DFT results

When NiPSe₃ (R3̄) is calculated with DFT-HSE06, the theoretical smallest valence-to-conduction band separation at the same k-point is 2.50 eV. As measured, NiPSe3 (C2/m) has an optical gap of 1.2 eV.
When GaTlOS (Pca2₁) is calculated with r2SCAN+rVV10, the theoretical smallest valence-to-conduction band separation at the same k-point is 1.82 eV and the theoretical Eg^SOC is 1.51 eV.
We ran DFT-HSE06 on DyPmNa₂Te₄ (P2/m) (remark: 4f levels left out) and found that its theoretical smallest valence-to-conduction band separation at the same k-point is 1.72 eV, its theoretical Eg^SOC is 1.42 eV and its theoretical minimum direct band gap with spin-orbit coupling is 1.42 eV.
When ordered Na₀.₅Li₀.₅GeCl₃ (R3) is calculated with r2SCAN+rVV10, the theoretical smallest valence-to-conduction band separation at the same k-point is 4.01 eV.
When Co₇O₁₂As₂ (Imma) is calculated with DFT-HSE06, the theoretical smallest valence-to-conduction band separation at the same k-point is 2.94 eV.
When TaGaBa₂O₆ (Fm3̄m) is calculated with DFT-HSE06, the theoretical smallest valence-to-conduction band separation at the same k-point is 5.52 eV, the theoretical Eg^SOC is 5.43 eV and the theoretical minimum direct band gap with spin-orbit coupling is 5.43 eV.
When LiScO2 (I41/amd) is calculated with DFT-HSE06, the theoretical smallest valence-to-conduction band separation at the same k-point is 5.78 eV and the theoretical Eg^SOC is 5.75 eV.
We ran DFT-HSE06 on RhAgBaF₆ (P312) and found that its theoretical smallest valence-to-conduction band separation at the same k-point is 4.41 eV and its theoretical Eg^SOC is 4.34 eV.